Simulation summary

formula; symmetry; system; theory; remark; result
NpNi2; R-3m; +1.5% uniaxial strain along [0001]; PET-OMat-S (machine-learned potential); -; "energy relative to the unstrained structure 4.531 meV atom⁻¹; uniaxial stress (tension positive) 0.858 GPa"
niobium phosphide (NbP2); C2/m; (010) biaxial strain, ε = -2%; DFT (r2SCAN); -; "energy relative to the unstrained structure 16.60 meV atom⁻¹; average in-plane stress (tensile positive) -8.407 GPa"
SiO2; P6322; -2.4% uniaxial strain along [0001], other dimensions held; non-SCC DFTB (tight binding); -; "energy relative to the unstrained structure 6.563 meV atom⁻¹; uniaxial stress (tension positive) -5.936 GPa"
W2Ta3Ni intermetallic; P4/mmm; +4.5% [001]/[100] shear strain; MACE-MPA-0 (machine-learned potential); -; "energy relative to the unstrained structure 7.162 meV atom⁻¹; stress in shear 3.170 GPa"
hafnium nickel germanide (Hf8NiGe3); P422; +1.5% [100]/[001] shear strain; MACE-MPA-0 (machine-learned potential); -; "energy relative to the unstrained structure 1.047 meV atom⁻¹; stress in shear 1.169 GPa"
Ba2Cu2PAs; P-6m2; +3% biaxial strain in the (10-10) plane; DFT (r2SCAN); doubtful; energy relative to the unstrained structure 15.31 meV atom⁻¹
delafossite CuAlO2; R-3m; under uniaxial strain of -2% in the [0001] direction; rigid-ion Morse (force field); -; "energy relative to the unstrained structure 9.915 meV atom⁻¹; uniaxial stress (tension positive) -16.60 GPa"
CO2-III; Cmce; (010) biaxial strain, ε = +1.5%; r2SCAN+D4; -; "energy relative to the unstrained structure 0.336 meV atom⁻¹; average in-plane stress (tensile positive) 0.253 GPa"
Sc3InN4; Pm-3m; -1% biaxial strain in the (001) plane; DFT-PBEsol; -; "energy relative to the unstrained structure 3.297 meV atom⁻¹; average in-plane stress (tensile positive) -4.419 GPa"
Ga6AsP5; C222; under uniaxial strain of -1.6% in the [010] direction; PET-OMat-S (machine-learned potential); -; "energy relative to the unstrained structure 1.494 meV atom⁻¹; uniaxial stress (tension positive) -1.355 GPa"
antiperovskite Sr3SnO; -; (001) biaxial strain, ε = -2%; DFT (r2SCAN); -; "energy relative to the unstrained structure 7.929 meV atom⁻¹; average in-plane stress (tensile positive) -2.368 GPa"
purple plague (AuAl2); Fm-3m; -1% biaxial strain in the (111) plane; EAM (force field); -; "energy relative to the unstrained structure -3.689 meV atom⁻¹; average in-plane stress (tensile positive) 2.137 GPa"
Ru4NiCu3Al8; Amm2; +0.5% biaxial strain in the (010) plane; PET-OMat-S (machine-learned potential); -; "energy relative to the unstrained structure 0.492 meV atom⁻¹; average in-plane stress (tensile positive) 1.163 GPa"
ordered In0.75Ga0.25Te0.25Se0.75; R3m; under uniaxial strain of -2.4% in the [11-20] direction; r2SCAN+D3(BJ); -; "energy relative to the unstrained structure 3.541 meV atom⁻¹; uniaxial stress (tension positive) -1.588 GPa"
magnetite (Fe3O4); Fd-3m; under uniaxial strain of +2% in the [110] direction; MACE-MPA-0 (machine-learned potential); -; "energy relative to the unstrained structure -4.334 meV atom⁻¹; uniaxial stress (tension positive) 2.199 GPa"
Cu2HgTiS4; I-42m; +0.75% uniaxial strain along [100]; WC; -; "energy relative to the unstrained structure 0.130 meV atom⁻¹; uniaxial stress (tension positive) 0.270 GPa"
ordered GaP0.5As0.25Sb0.25; P3m1; (0001) biaxial strain, ε = +1.5%; DFT-PBEsol; -; "energy relative to the unstrained structure 4.713 meV atom⁻¹; average in-plane stress (tensile positive) 2.290 GPa"
A15 Nb3Si; Pm-3n; (001) biaxial strain, ε = -1.5%; PET-OMat-S (machine-learned potential); -; "energy relative to the unstrained structure 5.021 meV atom⁻¹; average in-plane stress (tensile positive) -3.737 GPa"
HfZrCu2Ga2; P-6m2; +0.5% uniaxial strain along [0001]; MACE-MPA-0 (machine-learned potential); -; "energy relative to the unstrained structure 0.126 meV atom⁻¹; uniaxial stress (tension positive) 0.497 GPa"
CaTiGe2O7; C2; (001) biaxial strain, ε = -0.5%; rigid-ion Morse (force field); -; "energy relative to the unstrained structure 0.424 meV atom⁻¹; average in-plane stress (tensile positive) -1.060 GPa"
FePt2Pd6 intermetallic; C2/m; +3% [001]/[010] shear strain; PET-OMat-S (machine-learned potential); -; "energy relative to the unstrained structure 3.571 meV atom⁻¹; stress in shear 2.543 GPa"
Pt5Ni2 intermetallic; I4/mmm; under uniaxial strain of +1.5% in the [110] direction; MACE-MPA-0 (machine-learned potential); -; "energy relative to the unstrained structure 1.421 meV atom⁻¹; uniaxial stress (tension positive) 2.126 GPa"
Cu2CdSiSe2Te2; C2; under uniaxial strain of -1% in the [001] direction; PET-OMAD-S (machine-learned potential); -; "energy relative to the unstrained structure 0.313 meV atom⁻¹; uniaxial stress (tension positive) -0.391 GPa"
TlI-type SnS; -; (010) biaxial strain, ε = -2%; DFT (r2SCAN); -; "energy relative to the unstrained structure 7.723 meV atom⁻¹; average in-plane stress (tensile positive) -2.495 GPa"
La2Cu3ZnSn4 intermetallic; P-4m2; (001)-plane biaxial strain: +1.5%, cell clamped out of plane; PET-OMat-S (machine-learned potential); -; "energy relative to the unstrained structure 4.398 meV atom⁻¹; average in-plane stress (tensile positive) 2.049 GPa"
titanium selenide (TiSe); Pnma; (001)-plane biaxial strain: -3.6%, cell clamped out of plane; SevenNet-0 (machine-learned potential); -; "energy relative to the unstrained structure 32.71 meV atom⁻¹; average in-plane stress (tensile positive) -9.160 GPa"
ordered In0.5Ga0.5P0.5Sb0.5; P2221; (001) biaxial strain, ε = +3%; PET-OMat-S+D3(BJ) (machine-learned potential); -; "energy relative to the unstrained structure 11.02 meV atom⁻¹; average in-plane stress (tensile positive) 2.081 GPa"
Ta5W3; P4/mmm; -1.6% uniaxial strain along [001]; EAM (force field); -; "energy relative to the unstrained structure 2.767 meV atom⁻¹; uniaxial stress (tension positive) -3.211 GPa"
lithium zinc titanium oxide (Li2ZnTi3O8); P213; (001) biaxial strain, ε = -1.6%; rigid-ion Morse (force field); -; "energy relative to the unstrained structure 3.166 meV atom⁻¹; average in-plane stress (tensile positive) -3.064 GPa"
ordered Al0.8In0.2P0.4Sb0.6; Imm2; under uniaxial strain of +0.75% in the [001] direction; MACE-MPA-0 (machine-learned potential); -; "energy relative to the unstrained structure 0.231 meV atom⁻¹; uniaxial stress (tension positive) 0.371 GPa"
lead cadmium bromide (Pb2CdBr6); P-31m; under uniaxial strain of -1.5% in the [11-20] direction; r2SCAN+rVV10; -; "energy relative to the unstrained structure 0.657 meV atom⁻¹; uniaxial stress (tension positive) -0.376 GPa"
C4H20Cl6Ir2O6; P-1; under uniaxial strain of +1.5% in the [100] direction; rVV10; -; "energy relative to the unstrained structure 0.162 meV atom⁻¹; uniaxial stress (tension positive) 0.321 GPa"